Simulation summary

DFT-r2SCAN gives La2PdO4 (P4/ncc, No. 130) a formation energy of -2.82 eV/atom.
r²SCAN+rVV10 gives CsScS2 (R-3m, No. 166) a formation energy of -2.01 eV/atom.
DFT-r2SCAN predicts that Sr5Mg2 (C2/c, No. 15) has a formation energy of 0.02 eV/atom.
DFT-r2SCAN predicts that La8MgAg2 (C2/m) has a formation energy of -0.10 eV/atom.